DFT results

With HISS, we obtain for an O vacancy with added NH near the interface of amorphous Al2O3 on amorphous SiO2 (1.2 Å into the amorphous Al2O3 from interface 1) (remark: one site in one model; the glass itself may hold the carrier; the passivant doesn't stay bonded at the defect; the same calculation in HSE06 missed its lab check) a (+3/+2) charge transition level above the VBM of amorphous Al₂O₃ of 0.84 eV.